Simulation summary

ordered TaSe0.25S2.75 (Pm)
functional: PET-OMat-S (machine-learned potential)
remark: doubtful: it includes the strain energy of another functional's geometry
energy relative to the composition-weighted average of TaSe3 and TaS3 in their P21/m forms: -12.34 meV atom⁻¹